crystal	space group	system	method	minimum P-Si distance [angstrom]	minimum P-Zr distance [angstrom]	off-centre distance of phosphorus from the closest ideal silicon site (vacated) [angstrom]
ZrSi2	Cmcm	interstitial P, most stable site, P takes a site of Si and pushes that atom out, P next to 3 Si and 4 Zr, host Si displaced off the lattice sites	r2SCAN	2.34	2.63	0.38